amorphous In-Zn-O with In:Zn = 1:1, Zn atom (bonded to 3 O; to 4 O without the defect; 1.85 Å from the defect) at an O vacancy with one H 2.3 Å away (charge -1; as H on metal; the missing O was bonded to 1 In and 3 Zn; the metals nearest to the vacant site are In at 1.5 Å, Zn at 1.7 Å, Zn at 1.9 Å, Zn at 2.4 Å and Zn at 3.4 Å)
functional: DFT-r2SCAN
remark: not checked against measurements; a learned potential made the glass; it may ionize in a larger cell; metals trap two of the electrons, and in HSE06 such forms are almost never as stable as charge +1; without the cell's charged background, about 0.2 eV higher per unit of positive charge; with the core hole its sign may differ
initial-state Zn 1s core-level binding energy shift relative to the Zn average in the defect-free film: 0.73 eV
initial-state Zn 1s core-level binding energy shift relative to the same atom in the defect-free structure: 0.76 eV

adsorbed CH3CH2I on Ir(111) (cyclopentadienyl precoverage 1.9 nm⁻²), 1.61 nm² surface supercell
functional: rev-vdW-DF2
remark: the layer has a lower arrangement that the search missed
closest I(ads)–Ir(surf) contact: 2.68 Å
d_C–H of the adsorbed species: 1.10 Å
d(C–C) in the adsorbate: 1.51 Å
d_C–I of the adsorbed species: 2.21 Å

GaN (P63mc), O_N at a perfect a-type screw dislocation in the basal plane, Burgers vector 1/3⟨11-20⟩, line along ⟨11-20⟩, core structure: shuffle set, in the middle of a six-membered ring, one defect per 12.7 Å of line
functional: DFT-r2SCAN
shortest interatomic distance to O at the core in charge state +1: 1.86 Å
Löwdin charge on O at the dislocation core in charge state +1: -0.70 e
distance of the lowest-energy site from the dislocation core centre, charge state +1: 1.7 Å
excess Voronoi volume of its most stable site in the clean dislocation core, for charge state +1: 2.6 %

alpha-Al2O3 (R-3c), H–Zn defect pair (H_i–Zn_Al), charge +2, spin 1, about C1 symmetry, nucleus: Zn with 3 O at 1.86 to 1.89 Å, part of the defect, 3.12 Å from the atom with the most spin
functional: DFT-HSE06
remark: the isotropic part lacks core polarization
⁶⁷Zn HFC tensor eigenvalue of least magnitude: 0.07 MHz
principal component of A(⁶⁷Zn) with the second-largest absolute value: -0.18 MHz
principal component of A(⁶⁷Zn) with the largest absolute value: -0.25 MHz

single Ca atom on freestanding 1H-WSe2 monolayer with two adjacent Se column vacancies (four Se atoms missing)
functional: rev-vdW-DF2 on r2SCAN+rVV10 geometries
remark: the same calculation in r2SCAN+rVV10 missed its lab check; an electronic state is unsure; the highest hop lies on one face, not in the crossing
E_TS (through-sheet penetration, free atom = 0): -1.22 eV
energy relative to an adatom on the pristine sheet at the transition state for passing through: -0.57 eV

perovskite (BaZrO3)_8 cell with 1 O missing and In occupying 2 of the Zr positions, lowest-energy ordering found, stress-free Pmm2 structure
functional: r2SCAN+rVV10
remark: not checked against measurements; its symmetry isn't settled
average bond length d_av of Ba: 2.952 Å
min. Ba bond length: 2.824 Å
Ba effective coordination number: 11.3
largest barium shift from the ideal position: 0.07 Å
average bond length d_av of Zr: 2.096 Å
min. Zr bond length: 2.074 Å

elementary step BH3* → BH2* + H* on N(CH3)2-covered Mo(110) with 2.7 preadsorbed N(CH3)2 per nm², 1.12 nm² surface supercell
functional: harmonic transition-state theory on r2SCAN+rVV10//rev-vdW-DF2
remark: the same calculation in rev-vdW-DF2 missed its lab check on clean surfaces' barriers; any barrier to entering the layer is left out
log10 of the reactive uptake coefficient at 300 °C, excluding site blocking by the layer: 0.0

initially unpassivated niobium (110) surface with fluorine adsorbed to an areal density of 6.5 atoms/nm², surface unit cell of 0.92 nm²
functional: RPBE//r2SCAN+rVV10
remark: r2SCAN+rVV10 missed its lab check on level shifts
surface work function: 4.25 eV
shift in work function (ΔΦ) caused by the surface modification: -0.14 eV

ceria (CeO2) (Fm-3m), Ce-site Ti (Ti_Ce)
functional: r2SCAN with HSE06 band edges
remark: a further charge may be stable; this method missed its lab check
upper limit of the stable charge-state range: 3 e

bare Si0.5Ge0.5(001)-2×1 surface, epitaxially strained to silicon (−2.0%), reaction Si2H6(g) → Si2H5* + H* (dissociative adsorption; Si2H5 goes to the Ge atom and H to the Si atom) at the two atoms of one dimer (bare Si and bare Ge), surface cell area 2.36 nm²
functional: transition-state theory on rev-vdW-DF2//r2SCAN+rVV10
remark: r2SCAN+rVV10 missed its lab check on barriers; one random arrangement of the alloy
log10 k (s⁻¹) for barrier crossing from the adsorbed state, 800 °C: 9.8
log10 k (s⁻¹) for barrier crossing from the adsorbed state, 1000 °C: 10.1

hydroxylated wurtzite ZnO(0001), with 5.6 bridging OH per nm², surface O atom (bonded to H and 2 Zn; donating an H bond to O; 0.1 Å above the adsorbate-free surface's top heavy atom) beside intact adsorbed H2O, coverage 0.92 per nm²
functional: PBEsol ΔSCF on r2SCAN+rVV10 geometries
remark: the slab has an unscreened polarization field; the slab's own field lowers the top's lines by roughly 0.2 eV against the substrate's; a bond of the surface opens
O 1s BE (vs. E_vac of the adsorbate-free surface, one-point calibration to experiment): 533.93 eV
XPS chemical shift of O 1s from the substrate component: 0.40 eV

reactant complex of the gas-phase ligand exchange Ru(MeCp)2 + Al(CH3)3 → Ru(MeCp)(CH3) + Al(MeCp)(CH3)2, in the singlet electronic state
functional: ωB97X-D3(BJ)
S_rel (298 K, 1 bar, separated reactants as zero): -180.7 J/(mol K)
q_Hirshfeld (first reactant fragment): 0.27 e